compound  symmetry  system  theory  formation energy [eV]
LiTiVO4  P43, #78  neutral O vacancy (Vac_O), O-rich regime  r²SCAN+U  5.8